Computed values

Q: What does DFT (r2SCAN) give for MoNiP (space group P-62m)?
A: The density is 8.47 g/cm^3, the energy above the convex hull of competing phases is -43 meV atom⁻¹, the cohesive energy of the solid is 5.14 eV/atom and the D(E_F) is 0.79 per eV per atom.
When it is measured, the density is 8.26 g/cm³ (ordered Fe2P (C22) type, measured density).

Task: estimate the rev-vdW-DF2 result for ZrPI (space group R-3m).
Answer: density 4.99 g/cm^3 and energy above the convex hull of competing phases 242 meV atom⁻¹

Task: estimate the DFT (r2SCAN) result for ZnCu3Li2 (space group P-3m1).
Answer: density 6.14 g/cm^3, energy above the convex hull of competing phases 80 meV atom⁻¹, cohesive energy of the solid 2.74 eV/atom and D(E_F) 0.28 per eV per atom

Task: estimate the r²SCAN+rVV10 result for Au2Mg2Ca3Te2 (space group R-3m).
Answer: density 5.46 g/cm^3, energy above the convex hull of competing phases 113 meV atom⁻¹, cohesive energy of the solid 3.64 eV/atom and D(E_F) 0.13 per eV per atom

Q: What does rev-vdW-DF2 give for PbGeBr2Cl2 (space group P2_1/m)?
A: The density is 4.93 g/cm^3 and the energy above the convex hull of competing phases is 23 meV atom⁻¹.

Q: What does DFT (r2SCAN) give for Ru3Zr3Sb2As (space group P-62m)?
A: The density is 9.13 g/cm^3, the energy above the convex hull of competing phases is 152 meV atom⁻¹, the cohesive energy of the solid is 5.57 eV/atom and the D(E_F) is 0.81 per eV per atom.

Q: What does r²SCAN+rVV10 give for SnGeCl2F2 (space group P2_1)?
A: The density is 3.87 g/cm^3 and the cohesive energy of the solid is 3.71 eV/atom.

Q: What does DFT (r2SCAN) give for CaZnSn (space group P63mc)?
A: The density is 5.26 g/cm^3, the energy above the convex hull of competing phases is -59 meV atom⁻¹ and the D(E_F) is 0.08 per eV per atom.

Q: What does rev-vdW-DF2 give for MoTaIn2S4 (space group P-6m2)?
A: The density is 6.27 g/cm^3, the energy above the convex hull of competing phases is 23 meV atom⁻¹ and the D(E_F) is 0.22 per eV per atom.

Q: What does r²SCAN+rVV10 give for delta-Al3Pd2 (space group P-3m1)?
A: The density is 6.19 g/cm^3, the cohesive energy of the solid is 4.81 eV/atom and the D(E_F) is 0.221 per eV per atom.
In the lab, it shows a density of 6.132 g/cm³ (X-ray).

Task: estimate the DFT (r2SCAN) result for LuZnGe (space group P63/mmc).
Answer: density 9.13 g/cm^3, energy above the convex hull of competing phases -45 meV atom⁻¹, cohesive energy of the solid 3.89 eV/atom and D(E_F) 0.14 per eV per atom

Q: What does r²SCAN+rVV10 give for RuLa2I (space group P6_3/mmc)?
A: The density is 6.78 g/cm^3, the energy above the convex hull of competing phases is -11 meV atom⁻¹, the cohesive energy of the solid is 5.02 eV/atom and the D(E_F) is 0.51 per eV per atom.